Simulation summary

At the GW (G0W0 from r2SCAN) level, Pb2HgO2I2 in C2/m, #12 shows a theoretical lowest direct bandgap of 3.151 eV.

According to hybrid DFT (HSE06), CuHg2BSe4 in I-4, #82 has a mean atomic volume of 22 Å^3/atom.

According to DFT-PBEsol, ordered LaZnGe0.5Sn0.5 in P-6m2, #187 has a mean atomic volume of 24 Å^3/atom.

According to r2SCAN-L, TiMnCoSn in F-43m, #216 has an E_form of -0.2 eV atom⁻¹.

According to DFT (r2SCAN), γ-lead tetragermanate has a lowest optical-branch frequency at the BZ center (negative for an imaginary mode) of 52.89 1/cm.

According to BEEF-vdW, LiO8 in Cm, #8 (at 1.5 GPa) has a density of states N(E) averaged over approximately E_F ± 0.2 eV of 0.366 states/eV per atom.

According to DFT-PBEsol, TaMo in Cmme has a λ_ep of 0.365 and an electron mean free path at 300 K of 10.97 nm.

At the mBEEF level, NaRhSe2 in R3m, #160 shows an E_form of -0.8 eV atom⁻¹.

According to DFT-PBEsol, W2CoRh in Pmm2 has a density of states N(E) averaged over approximately E_F ± 0.2 eV of 0.791 states/eV per atom, a ⟨v_F⟩ of 4.415 10⁵ m/s, a Voigt–Reuss–Hill shear modulus of 143.0 GPa, an E_VRH of 371.9 GPa, an isotropically averaged Drude plasma energy of 6.017 eV and a ρ_0λ averaged over transport directions of 7.071 10⁻¹⁶ Ω m².

According to DFT (r2SCAN), TiGeO4 in I4_1/a, #88 has a lowest optical-branch frequency at the BZ center (negative for an imaginary mode) of 137.8 1/cm, an average lattice thermal conductivity at 300 K of 5.454 W/(m K), a κ_L perpendicular to c at 300 K of 6.450 W/(m K), a lattice thermal conductivity parallel to c (300 K) of 3.461 W/(m K) and an average lattice thermal conductivity of the isotopically pure crystal at 300 K of 5.488 W/(m K).

At the DFT (r2SCAN) level, ordered Mg0.25Cd0.75S0.25Te0.75 in Pm, #6 shows an average electron effective mass of 0.15 mₑ.

At the MACE-MPA-0+D3(BJ) (machine-learned potential) level, BeCdZn4S2TeSe3 in P1 shows a Voigt–Reuss–Hill shear modulus of 25.12 GPa, an E_VRH of 66.53 GPa, a highest phonon frequency at q = 0 for the cell used in the calculation of 476.9 1/cm, an E_mix (ref. Be2Zn4S2TeSe3 and Cd2Zn4S2TeSe3, both C2) of -6.447 meV/atom, a Poisson's ratio ν_H in the Hill approximation of 0.324 and a longitudinal sound speed in the polycrystalline material of 4.376 km/s.